DFT results

Al2S2Se (space group I41md), neutral S-on-Se antisite, 40-atom cell, from the pure elements by MS2 (remark: doubtful: it includes the strain energy of another functional's geometry) => E_form -0.32 eV
silver(I) iodide (space group No. 186), neutral Ag vacancy defect (site 2 of 2), 32-atom host supercell, I-rich regime by HSE06+D3(BJ) (remark: doubtful: it includes the strain energy of another functional's geometry) => E_form 0.34 eV
Ba2AuCu3As4 (space group No. 115), neutral As vacancy defect (site 2 of 3), 40-atom supercell, elemental reference states by HSE06 (remark: doubtful: it includes the strain energy of another functional's geometry) => E_form 0.68 eV
H3SBr (space group R3m), neutral H vacancy, 35-atom cell, from the pure elements by SCAN+rVV10 (remark: doubtful: it includes the strain energy of another functional's geometry) => E_form 1.25 eV
MgFeRhPt (space group No. 216), neutral Rh-on-Mg antisite, 32-atom supercell, elemental reference states by r2SCAN => E_form 1.63 eV
HfTiSe3Te (space group No. 11), neutral Te-on-Hf antisite, 24-atom supercell, elemental reference states by rVV10 => E_form 4.01 eV
In3GaAs4 (space group P3m1), neutral In-on-As antisite (site 1 of 4), 32-atom cell, from the pure elements by r2SCAN+SOC (remark: doubtful: it includes the strain energy of another functional's geometry) => E_form 2.01 eV
MnAl5 (space group No. 11), neutral Al self-interstitial, 36-atom host supercell, Al-rich regime by MS-PBEl (remark: doubtful: it includes the strain energy of another functional's geometry) => E_form 1.55 eV
Y2Sc4InN7 (space group No. 12), neutral N vacancy defect (next to 5 Sc and 1 Y), 42-atom supercell, elemental reference states by LDA (remark: doubtful: it includes the strain energy of another functional's geometry) => E_form 3.97 eV
Hf3Ti2Se10 (space group No. 164), neutral Hf vacancy defect (site 1 of 2), 45-atom supercell, elemental reference states by r2SCAN+D3(BJ) => E_form 8.09 eV
HfPtPd2 (space group No. 123), neutral Hf vacancy defect, 32-atom supercell, elemental reference states by optPBE-vdW (remark: doubtful: it includes the strain energy of another functional's geometry) => E_form 3.52 eV
RuCo2Ni (space group No. 156), neutral Ru-on-Co antisite (next to 9 Co and 3 Ru), 36-atom supercell, elemental reference states by PBEsol => E_form 0.07 eV
AgHg2I5 (space group No. 1), neutral I vacancy defect (site 4 of 5), 32-atom supercell, elemental reference states by PBEsol (remark: doubtful) => E_form 1.64 eV
Hf3Pt2NiAl3 (space group P31m), neutral Pt vacancy, 27-atom cell, from the pure elements by AM05 (remark: doubtful: it includes the strain energy of another functional's geometry) => E_form 3.74 eV
Y3RuAu2 (space group P4/mmm), neutral Au vacancy, 24-atom cell, from the pure elements by r2SCAN (remark: doubtful) => E_form 1.99 eV
Ti2Ir2Co2ZnAl (space group No. 115), neutral Al-on-Ti antisite (site 1 of 2), 32-atom supercell, elemental reference states by r2SCAN => E_form 0.52 eV
Ta2W2S3Se5 (space group No. 6), neutral W vacancy defect (next to 1 S and 5 Se), 24-atom supercell, elemental reference states by r2SCAN+D3(BJ) => E_form 4.82 eV
TiMnFe4 (space group F-43m), neutral Ti vacancy, 24-atom cell, from the pure elements by r2SCAN (remark: doubtful) => E_form 5.18 eV
TiV2MoN4 (space group No. 156), neutral Ti vacancy defect, 32-atom supercell, elemental reference states by PET-OMat-S (machine-learned potential) => E_form 2.46 eV
Sr2Pd6BSi (space group C2/m), neutral H interstitial, 30-atom cell, from the pure elements by BEEF-vdW (remark: doubtful: it includes the strain energy of another functional's geometry) => E_form 0.46 eV
Sr10Bi4O3 (space group No. 139), neutral Bi-on-Sr antisite (site 2 of 4), 34-atom supercell, elemental reference states by optB88-vdW (remark: doubtful: it includes the strain energy of another functional's geometry) => E_form -0.35 eV
Ca6NiAs2 (space group P-62m), neutral Ni-on-As antisite, 27-atom cell, from the pure elements by PBEsol => E_form 3.12 eV
Nb3V4Sn2 (space group No. 164), neutral vanadium vacancy defect (next to 1 V), 36-atom supercell, elemental reference states by SevenNet-0 (machine-learned potential) => E_form 1.08 eV
CuIn4AlO8 (space group No. 216), neutral Cu-on-In antisite, 28-atom supercell, elemental reference states by PBEsol => E_form 1.95 eV
Rb4KI5 (space group Immm), neutral I vacancy (site 1 of 3), 30-atom cell, from the pure elements by PBEsol => E_form 3.66 eV
W2SnS4Se2, neutral W vacancy defect (next to 3 S and 3 Se) in a sheet, 27-atom supercell, elemental reference states by PBEsol => E_form 4.56 eV
Y2Rh3Au (space group No. 166), neutral Y-on-Au antisite, 24-atom supercell, elemental reference states by optB86b-vdW (remark: doubtful: it includes the strain energy of another functional's geometry) => E_form 0.98 eV
HgZnTe2 (space group Pna21), neutral Te vacancy (site 1 of 2), 32-atom cell, from the pure elements by r2SCAN => E_form 1.77 eV
HfTiMoCo (space group No. 216), neutral Ti vacancy defect, 32-atom supercell, elemental reference states by PBEsol => E_form 4.70 eV
ScCu8Sn3 (space group No. 156), neutral Cu-on-Sn antisite (next to 12 Cu, 1 Sc and 3 Sn), 36-atom supercell, elemental reference states by r2SCAN+SOC (remark: doubtful: it includes the strain energy of another functional's geometry) => E_form -0.48 eV
CaY3Ag4 (space group No. 123), neutral Ag-on-Y antisite (site 2 of 3), 32-atom supercell, elemental reference states by PBEsol => E_form 1.01 eV
SnPt2O6, neutral Pt vacancy defect in a sheet, 27-atom supercell, elemental reference states by LDA (remark: doubtful: it includes the strain energy of another functional's geometry) => E_form 4.75 eV